DFT results

| Compound | Case | Method | r_min(Sc–N), leaving ligand, reactant [Å] | r_max(Sc–N), leaving ligand, reactant [Å] | Total Mayer-Wiberg bond order to the leaving ligand | net charge on the dissociating ligand in the undissociated reactant from Bader analysis [e] | De to unrelaxed fragments [kJ/mol] |
|---|---|---|---|---|---|---|---|
| the gas-phase reaction Sc(iPr-amd)3 → Sc(iPr-amd)2 + iPr-amd | iPr-amd: N,N'-diisopropylacetamidinato | PBE0-D3(BJ) | 2.209 | 2.216 | 0.82 | -0.71 | 533 |